crystal & theory & energy referenced to the starting point [eV] \\
\hline
TiN: the TiN(001) surface with 1 Cl and 2 O added, and 1 N removed, structure b3cc29 & PBEsol & -0.07 \\